Computed values

compound, symmetry, case, method, total magnetic moment per atom [Bohr magnetons per atom]
monoclinic Cr₃Se₄, "C2/m, monoclinic", "uniaxial strain ∥ [010]: +1.6%, transverse dimensions constant", DFT-LDA, 1.43